DFT results

Al solute diffusion in the bcc Mo lattice | DFT-r2SCAN (remark: this method missed its lab check) | Al_Mo–V_Mo pair migration barrier 1.48 eV